crystal & system & theory & remark & distance from the attacked As to the leaving Se [Å] & distance from the attacked As to the molecule's O [Å] & distance from the molecule's O to the transferred H [Å] & distance from the leaving Se to the transferred H [Å] \\
\hline
amorphous As2Se3 & reaction As-Se + H2O → As-OH + H-Se of one molecule with one As-Se bond, at one 2.4 Å bond picked for a low transition state and for a low product, with the attacked As bonded to 3 Se, and the leaving Se to 2 As at an angle of 86° to the bond, in the product & r2SCAN+rVV10 & a learned potential made the glass; the molecule falls apart with next to no barrier & 3.59 & 1.80 & 4.51 & 1.48 \\